Crystal  Space group  System  Theory  Remark  Result
Cr3Co3O8  R-3m  -  r²SCAN  -  net moment 0.21 μB per atom
PbTiO3  R3m  -  GW (G₀W₀@PBE)  -  calculated smallest direct gap 3.772 eV
LaYAu2Bi4  P4mm  -  GGA-PBEsol  -  volume 26.1 Å³ per atom
Ru3Co  Pmm2  same cell size and shape as Ru3Rh  GGA-PBEsol  -  density of states within about 0.2 eV of the Fermi level 1.081 states/eV per atom; mean Fermi velocity 3.671 10⁵ m/s; spin polarisation near the Fermi level 0.77 %; largest spin moment on one atom 0.677 μB
ZrSn3O8  P3m1  -  GGA-PBE  -  density 2.655 g/cm³; mean distance to the nearest neighbour 1.938 Å; lattice constant a 6.333 Å; lattice constant c 10.36 Å; mean distance from the Sn site to its 4 nearest neighbours 1.937 Å
Ga2AlN3  Imm2  -  PET-OMat-S (machine-learned potential)  -  bulk modulus 175 GPa
LuInAl2As4  P4/mmm  -  GGA-PBEsol  -  volume 20.6 Å³ per atom
fluorite-type silica  Fm-3m  -  GGA-PBEsol  doubtful: it includes the strain energy of another functional's geometry  energy relative to the P63/mmc structure 809.9 meV/atom
NbVSe2Te2  P-6m2  under 3 GPa pressure  r²SCAN  -  net moment 0.32 μB per atom
ordered Sc0.75Al0.25N  P4/mmm  -  PBE+D3(BJ)-ATM  -  shear modulus (Hill average) 166.3 GPa; Young's modulus (Hill average) 395.8 GPa; elastic constant C11 438.7 GPa; elastic constant C12 73.82 GPa; elastic constant C13 119.1 GPa; elastic constant C33 413.3 GPa
TiPdSi2  Pmc21  -1% biaxial strain in the (100) plane  PET-OMat-S (machine-learned potential)  -  volume 14.8 Å³ per atom
FeGaO2Cl2  -  two-dimensional crystal  LDA  -  largest spin moment on one atom 3.813 μB